Calculated properties

DFT (LDA) gives the antipolar Pbca phase of HfO2 with 12.5% of the cations replaced by Gd, another 6.25% by Ti and 3.12% of the O atoms removed for charge compensation (unstressed, disorder represented by a single Hf26Gd4Ti2O62 quasirandom cell) (remark: not checked against measurements) a pseudocubic lattice parameter, shortest axis of 4.990 Å, a middle pseudocubic lattice parameter of 5.066 Å and a longest pseudocubic lattice parameter of 5.171 Å.
r2SCAN+rVV10 gives Ti-doped t-HfO2 (P42/nmc, 6.25% Ti on cation sites) (epitaxially strained to the (001) plane of the polar phase at 0% biaxial strain, in its own lowest-energy orientation, single Hf30Ti2O64 SQS) (remark: not checked against measurements; the tetragonal cell is distorted, and is tetragonal only on average) a pseudocubic lattice parameter, shortest axis of 4.999 Å, a middle pseudocubic lattice parameter of 5.073 Å and a longest pseudocubic lattice parameter of 5.222 Å.
DFT-r2SCAN gives O-deficient, Ga-doped monoclinic ZrO2 (P21/c), 12.5% of cation sites holding Ga and 3.12% of O sites empty for charge neutrality (epitaxially strained to the (001) plane of the polar phase at 0% biaxial strain, in its own lowest-energy orientation, single Zr28Ga4O62 SQS) (remark: not checked against measurements) a pseudocubic lattice parameter, shortest axis of 5.054 Å, a middle pseudocubic lattice parameter of 5.257 Å and a longest pseudocubic lattice parameter of 5.283 Å.
DFT-PBEsol predicts that O-deficient, La-doped monoclinic Hf0.5Zr0.5O2 (P21/c), 6.25% of cation sites holding La and 1.56% of O sites empty for charge neutrality (epitaxially strained to the (001) plane of the polar phase at -1% biaxial strain, in its own lowest-energy orientation, single Hf15Zr15La2O63 SQS) (remark: not checked against measurements) has a pseudocubic lattice parameter, shortest axis of 5.010 Å, a middle pseudocubic lattice parameter of 5.219 Å and a longest pseudocubic lattice parameter of 5.327 Å.